DFT results

compound; space group; case; method; remark; result
YNiO3; Pnma; (001) surface, 7.7 Å film; LDA; doubtful: it includes the strain energy of another functional's geometry; surface energy 1.83 J/m²
FeCo2Ga; Fm-3m; Si_Co, substitution level 1/16; BEEF-vdW; -; "density of states within about 0.4 eV of the Fermi level 0.547 states/eV per atom; spin polarisation near the Fermi level -30.27 %; net spin moment of the cell 40.68 μB; largest spin moment on one atom 2.804 μB"
Pd12CuIn3; P4/mmm; Sn_In (site 1 of 2), substitution level 1/6; r²SCAN; -; "lattice constant a 4.007 Å; lattice constant c 15.47 Å; mean distance from the doped site to its 12 nearest neighbours 2.824 Å; change in volume per atom 0.062 %"
Sr3HfGe2O9; P-3m1; Bi_Ge, substitution level 1/6; r²SCAN; -; "lattice constant a 5.611 Å; lattice constant c 6.858 Å; mean distance from the doped site to its 6 nearest neighbours 2.132 Å; change in volume per atom 4.782 %"
Zr5Pb3Sb; P63/mcm; Mg_Pb, substitution level 1/12; HSE06; -; density of states within about 0.4 eV of the Fermi level 0.439 states/eV per atom
Ca2CuFeO3S; P4/nmm; -; SevenNet-l3i5 (machine-learned potential); -; volume 14.0 Å³ per atom
EuHg3; P63/mmc; (0001) surface, 7.6 Å film; HSE06; not the ground state; "spin polarisation near the Fermi level 12.09 %; largest spin moment on one atom 7.108 μB"
L21 TiCu2Al; -; Ta_Cu, substitution level 1/16; HSE06; -; density of states within about 0.4 eV of the Fermi level 0.328 states/eV per atom